crystal; system; functional; remark; result
amorphous In2O3; "O atom (of a hydroxyl; neighbours In at 2.17 Å (which has 5 O), In at 2.33 Å (6 O), In at 2.43 Å (5 O); H at 0.995 Å; 1.0 Å from the defect) at interstitial H (charge -1; as a hydroxyl; nearest metals In at 2.5 Å, In at 2.6 Å, In at 2.8 Å, In at 2.8 Å and In at 3.0 Å)"; HSE06 ΔSCF on r2SCAN geometries; "a learned potential made the glass; it may ionize in a larger cell; metals trap two of the electrons, and in HSE06 such forms are almost never as stable as charge +1; includes a lasting rearrangement of the glass; without the cell's charged background, about 0.2 eV higher per unit of positive charge"; O 1s XPS binding energy shift vs. the mean over O atoms in the defect-free film 0.96 eV
hydroxylated hexagonal La2O3(0001) (10.0 OH/nm²); "surface O atom (bonded to H and 2 La, and to Al of the adsorbate; donating an H bond to O; 0.2 Å above the adsorbate-free surface's top heavy atom) beside the adsorbed product of the step O-H* + AlEt3 → O-AlEt2* + C2H6, surface coverage 0.83 nm⁻²"; PBEsol ΔSCF on r2SCAN+rVV10 geometries; "its lab check passed, but had no case like this; one of several forms of this termination; the surface is metastable, as it has a lower form; the substrate's O line converged slowly; the product may have lower forms; a little less sure, as it converged slowly"; O 1s chemical shift referenced to the substrate's own O 1s line 2.71 eV